Computed values

An ultrathin sheet of GeSb$_2$STe$_3$ in R3m, no. 160 (layer number N = 1) was studied in rev-vdW-DF2, where its mean distance to the nearest neighbour equals 2.888 Å, its height between the outermost atoms equals 10.61 Å and its lattice constant a equals 4.153 Å. The (110) face of AlCu$_2$Ti in P4mm, no. 99 (film thickness 10.3 Å) was studied in DFT (PBE), where its mean distance to the nearest neighbour equals 2.513 Å, its distance between the film's outermost nuclei equals 8.540 Å and its shortest distance between two atoms equals 2.465 Å. The (100) face of Al$_2$Ba$_3$Si$_2$ in Immm, no. 71 (film thickness 6.4 Å) was studied in DFT (PBEsol), where its mean distance to the nearest neighbour equals 2.859 Å, its distance between the film's outermost nuclei equals 4.607 Å and its shortest distance between two atoms equals 2.416 Å. The (010) face of MoWNb in Fmm2, no. 42 (film thickness 4.5 Å) was studied in DFT-LDA, where its mean distance to the nearest neighbour equals 2.581 Å, its distance between the film's outermost nuclei equals 2.320 Å and its shortest distance between two atoms equals 2.517 Å. Within DFT (PBE), the (001) face of Nb$_2$TaC$_3$ in I4/mmm, no. 139 (film thickness 20.2 Å) is found to have a mean distance to the nearest neighbour of 2.197 Å, a distance between the film's outermost nuclei of 17.99 Å and a shortest distance between two atoms of 2.085 Å. An ultrathin sheet of VS$_2$ in P6$_3$/mmc, no. 194 (N = 2 layers) was studied in PBE+D3(BJ), where its mean distance to the nearest neighbour equals 2.343 Å, its height between the outermost atoms equals 8.839 Å and its mean spacing of the layers equals 5.854 Å. The (11$\bar{2}$0) face of AlGa$_2$P$_2$Sb in P3m1, no. 156 (film thickness 8.0 Å) was studied in DFT (PBEsol), where its mean distance to the nearest neighbour equals 2.388 Å, its distance between the film's outermost nuclei equals 7.230 Å and its shortest distance between two atoms equals 2.325 Å. Within DFT (PBEsol), the (001) face of stishovite (SiO$_2$) (film thickness 6.7 Å) is found to have a mean distance to the nearest neighbour of 1.707 Å, a distance between the film's outermost nuclei of 5.613 Å and a shortest distance between two atoms of 1.661 Å. Within r2SCAN+D3(BJ), an ultrathin sheet of In$_2$ZnS$_4$ in P6$_3$mc, no. 186 (layer number N = 1) is found to have a mean distance to the nearest neighbour of 2.408 Å, a height between the outermost atoms of 9.455 Å and a lattice constant a of 3.870 Å. The (11-20) surface of CoAg in P-6m2 (6.8 Å film) was studied in DFT (PBE), where its mean distance to the nearest neighbour equals 2.490 Å, its distance between the film's outermost nuclei equals 5.833 Å and its shortest distance between two atoms equals 2.232 Å. The (100) surface of Al2Ga3P5 in I-4m2 (3.9 Å film) was studied in DFT (PBE), where its mean distance to the nearest neighbour equals 2.307 Å, its distance between the film's outermost nuclei equals 2.874 Å and its shortest distance between two atoms equals 2.299 Å. Within DFT (PBE), the (001) face of NiCoFe$_2$ in Cmcm, no. 63 (film thickness 6.2 Å) is found to have a mean distance to the nearest neighbour of 2.422 Å, a distance between the film's outermost nuclei of 4.192 Å and a shortest distance between two atoms of 2.357 Å. The (110) face of ordered W$_{0.5}$Mo$_{0.5}$Si$_2$ in P4/mmm, no. 123 (film thickness 6.8 Å) was studied in DFT-LDA, where its mean distance to the nearest neighbour equals 2.526 Å, its distance between the film's outermost nuclei equals 4.580 Å and its shortest distance between two atoms equals 2.491 Å. The (10$\bar{1}$1) face of AgAu in R$\bar{3}$m, no. 166 (film thickness 10.1 Å) was studied in DFT (PBE), where its mean distance to the nearest neighbour equals 2.875 Å, its distance between the film's outermost nuclei equals 9.035 Å and its shortest distance between two atoms equals 2.826 Å. Within DFT (PBEsol), the (11$\bar{2}$0) face of Ti$_2$Hf in P$\bar{6}$m2, no. 187 (film thickness 7.0 Å) is found to have a mean distance to the nearest neighbour of 2.727 Å, a distance between the film's outermost nuclei of 4.692 Å and a shortest distance between two atoms of 2.608 Å. Within DFT (r2SCAN), the (100) face of ordered CdSe$_{0.5}$S$_{0.5}$ in Pmn2$_1$, no. 31 (film thickness 8.6 Å) is found to have a mean distance to the nearest neighbour of 2.525 Å, a distance between the film's outermost nuclei of 6.944 Å and a shortest distance between two atoms of 2.477 Å. Within DFT (PBE), the (100) face of CuLaOSe in P4/nmm, no. 129 (film thickness 4.1 Å) is found to have a mean distance to the nearest neighbour of 2.354 Å, a distance between the film's outermost nuclei of 3.060 Å and a shortest distance between two atoms of 2.274 Å. Within DFT (PBE), the (10$\bar{1}$0) face of L11 CuPt in R$\bar{3}$m, no. 166 (film thickness 4.7 Å) is found to have a mean distance to the nearest neighbour of 2.557 Å, a distance between the film's outermost nuclei of 3.768 Å and a shortest distance between two atoms of 2.505 Å. The (11-20) surface of PdPtTe2 in R3m (4.0 Å film) was studied in DFT (PBEsol), where its mean distance to the nearest neighbour equals 2.548 Å, its distance between the film's outermost nuclei equals 3.806 Å and its shortest distance between two atoms equals 2.522 Å. Within DFT (PBEsol), the (010) surface of InSn in C2/m (5.1 Å film) is found to have a mean distance to the nearest neighbour of 3.176 Å, a distance between the film's outermost nuclei of 3.239 Å and a shortest distance between two atoms of 3.030 Å. Within DFT (PBE), the (110) face of half-Heusler FeVSb (film thickness 8.2 Å) (remark: doubtful) is found to have a mean distance to the nearest neighbour of 2.406 Å, a distance between the film's outermost nuclei of 6.667 Å and a shortest distance between two atoms of 2.318 Å. Within DFT (PBEsol), the (110) surface of Nb3Mo4 in C2/m (4.4 Å film) is found to have a mean distance to the nearest neighbour of 2.504 Å, a distance between the film's outermost nuclei of 3.186 Å and a shortest distance between two atoms of 2.395 Å. The (010) face of CuBa$_2$O$_3$ in Immm, no. 71 (film thickness 6.2 Å) was studied in DFT (PBEsol), where its mean distance to the nearest neighbour equals 2.151 Å, its distance between the film's outermost nuclei equals 3.968 Å and its shortest distance between two atoms equals 1.874 Å. The (0001) face of Co$_3$Si in P6$_3$/mmc, no. 194 (film thickness 5.9 Å) was studied in DFT (PBEsol), where its mean distance to the nearest neighbour equals 2.380 Å, its distance between the film's outermost nuclei equals 3.975 Å and its shortest distance between two atoms equals 2.368 Å. The (010) face of SnNiCu$_2$ in P2$_1$/m, no. 11 (film thickness 6.4 Å) was studied in DFT (PBEsol), where its mean distance to the nearest neighbour equals 2.551 Å, its distance between the film's outermost nuclei equals 4.708 Å and its shortest distance between two atoms equals 2.518 Å. Within DFT (r2SCAN), the (010) surface of Cd2HgS2Se in Cm (8.3 Å film) is found to have a mean distance to the nearest neighbour of 2.508 Å, a distance between the film's outermost nuclei of 6.907 Å and a shortest distance between two atoms of 2.467 Å. The (001) face of MnP-type NiGe (film thickness 5.7 Å) was studied in DFT (PBEsol), where its mean distance to the nearest neighbour equals 2.317 Å, its distance between the film's outermost nuclei equals 4.458 Å and its shortest distance between two atoms equals 2.303 Å. Within DFT (PBE), the (110) face of AgO$_4$I in I$\bar{4}$2m, no. 121 (film thickness 11.1 Å) is found to have a mean distance to the nearest neighbour of 1.897 Å, a distance between the film's outermost nuclei of 9.947 Å and a shortest distance between two atoms of 1.799 Å. The (100) surface of rutile VO2 in P42/mnm (9.1 Å film) was studied in DFT (PBEsol), where its mean distance to the nearest neighbour equals 1.831 Å, its distance between the film's outermost nuclei equals 8.784 Å and its shortest distance between two atoms equals 1.746 Å. The (100) face of CuLaOS in P4/nmm, no. 129 (film thickness 8.0 Å) was studied in DFT (PBE), where its mean distance to the nearest neighbour equals 2.276 Å, its distance between the film's outermost nuclei equals 6.183 Å and its shortest distance between two atoms equals 2.252 Å. Within rev-vdW-DF2, an ultrathin sheet of ordered GeS$_{0.5}$Se$_{0.5}$ in P2$_1$/m, no. 11 (layer number N = 1) is found to have a mean distance to the nearest neighbour of 2.468 Å, a height between the outermost atoms of 2.504 Å, a lattice constant a of 3.830 Å and a lattice constant b of 4.292 Å. The (001) surface of W3Mo2Si10 in C2/m (14.8 Å film) was studied in DFT (PBEsol), where its mean distance to the nearest neighbour equals 2.559 Å, its distance between the film's outermost nuclei equals 13.57 Å and its shortest distance between two atoms equals 2.512 Å.